Ca4P2O [I4/mmm, no. 139] | DFT-PBEsol | average volume per atom 21.1 Å³/atom